{"formula": "gallium(III) nitride", "case": "Na replacing Ga, charge -1, spin 1/2, about Cs symmetry, nucleus: Ga with 4 N at 1.87 to 1.98 Å, 3.96 Å from the atom with the most spin, mean of 2 alike", "xc": "HSE06", "remark": "the isotropic part lacks core polarization", "⁶⁹Ga isotropic hyperfine coupling [MHz]": -4.69, "⁶⁹Ga anisotropic hyperfine parameter b (A∥ = a + 2b) [MHz]": 0.25}
{"formula": "beta-gallia", "sg": "C2/m, No. 12", "case": "vacant Ga site, charge 0, spin 1/2, on the Ga site with 4 O at a mean 1.84 Å, about C1 symmetry, nucleus: Ga with 6 O at 1.92 to 2.20 Å, 2.2 Å from the atom with the most spin", "xc": "HSE06", "remark": "this charge is never the stable one; the isotropic part lacks core polarization", "⁶⁹Ga isotropic hyperfine coupling [MHz]": -18.0, "⁶⁹Ga anisotropic hyperfine parameter b (A∥ = a + 2b) [MHz]": 0.65}